Simulation summary

Compound; Symmetry; System; Theory; Bader charge of the Y atom (defect charge +1) [e]
ordered Mg0.5Zn0.5Se; P-4m2; Y on the Mg site, alloy with an ordered atomic arrangement; r2SCAN+rVV10; 1.95